Cs₂Ir₂Cu₄P₅ in I4/mmm
functional: GGA-PBEsol
mean atomic volume: 19.6 Å^3/atom

wurtzite BeTe
functional: HSE06 with spin-orbit coupling
minimum direct gap minus fundamental gap from HSE06 with spin-orbit coupling: 0.63 eV
spin–orbit lowering of the HSE06 gap Eg: 0.33 eV

CuTaO4 in Imma
functional: r2SCAN+U+rVV10
mean atomic volume: 10.3 Å^3/atom

Ta2Mo2O11 in C2/m
functional: r2SCAN+rVV10
density: 6.24 g/cm^3
E_hull (compound itself excluded from the hull): 35 meV atom⁻¹
atomisation energy per atom: 6.54 eV/atom

Ir6Pt2B8Br3 in P-1
functional: r²SCAN
density: 8.66 g/cm^3
E_hull (compound itself excluded from the hull): 59 meV atom⁻¹
atomisation energy per atom: 5.94 eV/atom
electronic DOS g(EF): 0.09 per eV per atom

Ba₂CaH₆ in Pnma
functional: r2SCAN+rVV10
net magnetic moment μ: 0.00 Bohr magnetons per atom

LiAg₂₄Sr₇F₄₈ in Cmm2
functional: HSE06
computed band gap: 0.37 eV

Gd₃ErTi₄O₁₄ in R-3m
functional: r²SCAN
density: 6.72 g/cm^3
E_hull (compound itself excluded from the hull): 1 meV atom⁻¹

Ba₇Cu₈PdSi₁₆O₄₈ in P1
functional: HSE06
remark: the magnetic order is undecided
largest atomic magnetic moment: 0.74 μ_B
saturation magnetization: 0.00 T
min(E_non-FM) − EFM: -3 meV per magnetic atom

CsAgTe in Pmma, (001) surface plane
functional: r²SCAN
surface energy σ: 0.09 J m-2

Mg₂PBr in R-3m
functional: r²SCAN
density: 3.07 g/cm^3
E_hull (compound itself excluded from the hull): 81 meV atom⁻¹
atomisation energy per atom: 3.11 eV/atom

K3Sr16Sm5As2S22 in C2/m, neutral S vacancy
functional: r2SCAN+rVV10
remark: 4f moments left out
change in net magnetic moment per vacancy: 0.98 μ_B